Computed values

1. Ti substituting for Si at the (111) twin boundary in MnP-type NiSi, 2.63 solute atoms per nm²: PBEsol + Landauer transport (remark: the same calculation in r2SCAN missed its lab check on pure metals' clean boundaries; the solute changed the boundary's structure; may not be converged) change in specific resistance relative to the clean grain boundary 0.46 fΩ m², ASR (area-specific resistance) 1.93 fΩ m², electron reflection coefficient R (mean) 54.6 %, Landauer conductance per unit area 0.2822 ×10¹⁵ S/m²
2. Mo at the Σ9 (114)[1-10] symmetric tilt grain boundary in fcc Ir, replacing Ir, 3.19 solute atoms per nm²: r2SCAN + Landauer transport (remark: this method missed its lab check on pure metals' clean boundaries; a lower structure may exist; may not be converged) change in specific resistance relative to the clean grain boundary 0.148 fΩ m², ASR (area-specific resistance) 0.698 fΩ m², electron reflection coefficient R (mean) 58.9 %, Landauer conductance per unit area 0.8433 ×10¹⁵ S/m²